KNiRuBr₆ (P312, no. 149) / r2SCAN+U+rVV10 / electron density of states mass 9.8 m_e / effective density of conduction states at 300 K 7.6e+20 per cm³ / distance to the next conduction band of its spin 1.08 eV / hole mass 9.1 m_e / hole density of states mass 7.2 m_e / effective density of valence states at 300 K 4.9e+20 per cm³
C₄H₄Mn₃O₁₀P₂ (P1̄, no. 2) / r2SCAN+U+rVV10 / electron density of states mass 2.6 m_e / effective density of conduction states at 300 K 1.1e+20 per cm³ / distance to the next conduction band of its spin 0.01 eV / distance to the conduction bottom of the other spin 0.23 eV / hole mass 14 m_e / hole density of states mass 8.4 m_e
Hg₂Mo₂O₇ (P1̄, no. 2) / r²SCAN / electron density of states mass 1.3 m_e / effective density of conduction states at 300 K 3.6e+19 per cm³ / distance to the next conduction band 0.35 eV / hole mass 2.2 m_e / hole density of states mass 3.8 m_e / effective density of valence states at 300 K 1.9e+20 per cm³
C9H14BrCl3 (P-1) / r2SCAN+rVV10 / electron density of states mass 4.0 m_e / effective density of conduction states at 300 K 2e+20 per cm³ / distance to the next conduction band 0.04 eV / hole mass 22 m_e / hole density of states mass 13 m_e / effective density of valence states at 300 K 1.2e+21 per cm³
Ca₄Ce₃PuN₈ (R3̄m, no. 166) / r²SCAN / electron density of states mass 13 m_e / effective density of conduction states at 300 K 1.1e+21 per cm³ / distance to the next conduction band of its spin 0.00 eV / distance to the conduction bottom of the other spin 0.10 eV / hole mass 1.6 m_e / hole density of states mass 1.4 m_e
Rb2TeCl2F4 (I4/mmm) / r2SCAN+rVV10 / electron density of states mass 12 m_e / effective density of conduction states at 300 K 1e+21 per cm³ / distance to the next conduction band 1.28 eV / hole mass 1.8 m_e / hole density of states mass 2.9 m_e / effective density of valence states at 300 K 1.2e+20 per cm³
C2H7CeO8S (P-1) / r2SCAN+rVV10 / electron density of states mass 23 m_e / effective density of conduction states at 300 K 2.8e+21 per cm³ / distance to the next conduction band of its spin 0.00 eV / distance to the conduction bottom of the other spin 0.78 eV / hole density of states mass 19 m_e / effective density of valence states at 300 K 2.1e+21 per cm³
Ca₂LaCu₂GaO₇ (P1, no. 1) / r²SCAN / electron density of states mass 2.0 m_e / effective density of conduction states at 300 K 7e+19 per cm³ / distance to the next conduction band of its spin 0.24 eV / distance to the conduction bottom of the other spin 0.01 eV / hole mass 0.58 m_e / hole density of states mass 1.3 m_e
Na₂CeGeTe₄ (P2/m, no. 10) / r2SCAN+rVV10 / electron density of states mass 30 m_e / effective density of conduction states at 300 K 4.1e+21 per cm³ / distance to the next conduction band 0.00 eV / hole mass 0.81 m_e / hole density of states mass 3.7 m_e / effective density of valence states at 300 K 1.8e+20 per cm³
Ag₃AuSe₂ (I4₁32, no. 214) / r²SCAN / electron density of states mass 0.19 m_e / effective density of conduction states at 300 K 2e+18 per cm³ / distance to the next conduction band 0.41 eV / hole mass 0.97 m_e / hole density of states mass 2.8 m_e / effective density of valence states at 300 K 1.2e+20 per cm³
ordered K₀.₂Na₀.₈Cl (R3̄m, no. 166) / r²SCAN / electron density of states mass 0.43 m_e / effective density of conduction states at 300 K 7e+18 per cm³ / distance to the next conduction band 0.52 eV / hole mass 6.2 m_e / hole density of states mass 5.9 m_e / effective density of valence states at 300 K 3.6e+20 per cm³
Li₂Ag₃OsO₆ (C2/m, no. 12) / r²SCAN / electron density of states mass 3.6 m_e / effective density of conduction states at 300 K 1.7e+20 per cm³ / distance to the next conduction band of its spin 0.05 eV / hole mass 1.4 m_e / hole density of states mass 8.2 m_e / effective density of valence states at 300 K 5.9e+20 per cm³
Cs2MgCdBi2 (P-4m2) / r2SCAN+rVV10 / electron density of states mass 0.18 m_e / effective density of conduction states at 300 K 1.9e+18 per cm³ / distance to the next conduction band 0.52 eV / hole mass 0.40 m_e / hole density of states mass 1.2 m_e / effective density of valence states at 300 K 3.1e+19 per cm³
Ag₂MgMn₂O₆ (R3̄, no. 148) / r2SCAN+U / electron density of states mass 3.4 m_e / effective density of conduction states at 300 K 1.6e+20 per cm³ / distance to the next conduction band of its spin 0.60 eV / distance to the conduction bottom of the other spin 0.78 eV / hole mass 2.3 m_e / hole density of states mass 5.1 m_e
PdHfF₆ (Fm3̄m, no. 225) / r²SCAN / electron density of states mass 41 m_e / effective density of conduction states at 300 K 6.6e+21 per cm³ / distance to the next conduction band of its spin 0.00 eV / hole mass 25 m_e / hole density of states mass 44 m_e / effective density of valence states at 300 K 7.4e+21 per cm³
RbAu₃Se₂ (P3̄m1, no. 164) / r2SCAN+rVV10 / electron density of states mass 0.57 m_e / effective density of conduction states at 300 K 1.1e+19 per cm³ / distance to the next conduction band 1.08 eV / hole mass 0.48 m_e / hole density of states mass 0.93 m_e / effective density of valence states at 300 K 2.2e+19 per cm³
Gd₂Mo₂O₇ (I4₁/a, no. 88) / r2SCAN+U / electron density of states mass 1.1 m_e / effective density of conduction states at 300 K 2.8e+19 per cm³ / distance to the next conduction band of its spin 0.40 eV / distance to the conduction bottom of the other spin 1.30 eV / hole mass 1.8 m_e / hole density of states mass 3.6 m_e
C₄H₁₁ClSi (Pna2₁, no. 33) / r2SCAN+rVV10 / electron density of states mass 3.6 m_e / effective density of conduction states at 300 K 1.7e+20 per cm³ / distance to the next conduction band 0.00 eV / hole mass 12 m_e / hole density of states mass 8.7 m_e / effective density of valence states at 300 K 6.4e+20 per cm³
Li₄TiO₄ (Cmcm, no. 63) / r²SCAN / electron density of states mass 11 m_e / effective density of conduction states at 300 K 9.1e+20 per cm³ / distance to the next conduction band 0.10 eV / hole mass 4.2 m_e / hole density of states mass 10 m_e / effective density of valence states at 300 K 8.3e+20 per cm³
Na2Tl2PtO6 (C2/m) / r²SCAN / electron density of states mass 0.56 m_e / effective density of conduction states at 300 K 1.1e+19 per cm³ / distance to the next conduction band 1.90 eV / hole mass 2.6 m_e / hole density of states mass 8.7 m_e / effective density of valence states at 300 K 6.4e+20 per cm³
Fe₆O₅F₇ (P1, no. 1) / r2SCAN+U / electron density of states mass 21 m_e / effective density of conduction states at 300 K 2.3e+21 per cm³ / distance to the next conduction band of its spin 0.01 eV / distance to the conduction bottom of the other spin 0.01 eV / hole density of states mass 16 m_e / effective density of valence states at 300 K 1.6e+21 per cm³
SrAg₆O₄ (Pnna, no. 52) / r²SCAN / electron density of states mass 1.2 m_e / effective density of conduction states at 300 K 3.2e+19 per cm³ / distance to the next conduction band 0.40 eV / hole mass 3.7 m_e / hole density of states mass 4.1 m_e / effective density of valence states at 300 K 2.1e+20 per cm³
C13H18O2 (P-1) / r2SCAN+rVV10 / electron density of states mass 4.9 m_e / effective density of conduction states at 300 K 2.7e+20 per cm³ / distance to the next conduction band 0.26 eV / hole mass 18 m_e / hole density of states mass 12 m_e / effective density of valence states at 300 K 1e+21 per cm³
KAg₃Te₂ (C2/m, no. 12) / r2SCAN+rVV10 / electron density of states mass 0.17 m_e / effective density of conduction states at 300 K 1.8e+18 per cm³ / distance to the next conduction band 0.66 eV / hole mass 0.52 m_e / hole density of states mass 1.6 m_e / effective density of valence states at 300 K 5.1e+19 per cm³
ordered CsI₀.₅Br₀.₅ (R3̄m, no. 166) / r2SCAN+rVV10 / electron density of states mass 0.37 m_e / effective density of conduction states at 300 K 5.6e+18 per cm³ / distance to the next conduction band 1.57 eV / hole mass 5.2 m_e / hole density of states mass 7.8 m_e / effective density of valence states at 300 K 5.4e+20 per cm³
MgBeGeO₄ (I4̄, no. 82) / r²SCAN / electron density of states mass 0.42 m_e / effective density of conduction states at 300 K 6.9e+18 per cm³ / distance to the next conduction band 3.23 eV / hole mass 4.7 m_e / hole density of states mass 18 m_e / effective density of valence states at 300 K 1.9e+21 per cm³
ZrVO₄ (I4₁/a, no. 88) / r2SCAN+U / electron density of states mass 2.5 m_e / effective density of conduction states at 300 K 9.7e+19 per cm³ / distance to the next conduction band of its spin 0.00 eV / distance to the conduction bottom of the other spin 0.82 eV / hole mass 2.4 m_e / hole density of states mass 1.9 m_e
Rb₄Ce₃NpS₈ (R3̄m, no. 166) / r2SCAN+rVV10 / electron density of states mass 0.55 m_e / effective density of conduction states at 300 K 1e+19 per cm³ / distance to the next conduction band of its spin 0.02 eV / distance to the conduction bottom of the other spin 0.26 eV / hole density of states mass 22 m_e / effective density of valence states at 300 K 2.6e+21 per cm³
Cs2MgTiS4 (Fddd) / r2SCAN+rVV10 / electron density of states mass 2.8 m_e / effective density of conduction states at 300 K 1.2e+20 per cm³ / distance to the next conduction band 0.00 eV / hole mass 2.3 m_e / hole density of states mass 3.6 m_e / effective density of valence states at 300 K 1.7e+20 per cm³
GeSeBr (C2/m, no. 12) / r2SCAN+rVV10 / electron density of states mass 1.2 m_e / effective density of conduction states at 300 K 3.4e+19 per cm³ / distance to the next conduction band 0.49 eV / hole mass 0.90 m_e / hole density of states mass 1.1 m_e / effective density of valence states at 300 K 3.1e+19 per cm³
Sr(ClO₄)₂·9H₂O (Cmcm, no. 63) / r2SCAN+rVV10 / electron density of states mass 0.54 m_e / effective density of conduction states at 300 K 1e+19 per cm³ / distance to the next conduction band 1.36 eV / hole mass 19 m_e / hole density of states mass 16 m_e / effective density of valence states at 300 K 1.5e+21 per cm³
Si3PH9 (P21/c) / r2SCAN+rVV10 / electron density of states mass 2.7 m_e / effective density of conduction states at 300 K 1.1e+20 per cm³ / distance to the next conduction band 0.00 eV / hole mass 2.1 m_e / hole density of states mass 2.6 m_e / effective density of valence states at 300 K 1.1e+20 per cm³